Sc substituting for one Al atom at a depth of 2.2 Å in Al/Ir-terminated IrAl(110) | rev-vdW-DF2 | height of Sc above the clean surface's top atoms -2.18 Å | displacement of Sc from the lattice site 0.07 Å | distance from Sc to the nearest Ir 2.58 Å | distance from Sc to the nearest Al 2.97 Å | Bader charge of Sc 1.46 e | largest displacement of a host atom 0.15 Å